Computed values

At the r²SCAN level, La2Ir2Cu [Immm, no. 71] shows a bulk elastic modulus of 112 GPa.
At the r2SCAN+rVV10 level, Li2In2SiS6 [Cc, no. 9] shows a bulk elastic modulus of 33 GPa.
According to r²SCAN, Fe2WO6 [P42/mnm, no. 136] has a bulk elastic modulus of 207 GPa.
At the r2SCAN+rVV10 level, ordered CaZr0.5Ti0.5GeO5 [P-1, no. 2] shows a bulk elastic modulus of 123 GPa.
According to r²SCAN, Zr4C3 [C2/m, no. 12] has a bulk elastic modulus of 181 GPa.
According to r2SCAN+D4, DyTh2 [P-3m1] has a bulk elastic modulus of 51 GPa.
According to r²SCAN, Li2CdTiO4 [P4122, no. 91] has a bulk elastic modulus of 118 GPa.
At the r2SCAN+rVV10 level, Ag2TeSe3 [Cc] shows a bulk elastic modulus of 26 GPa.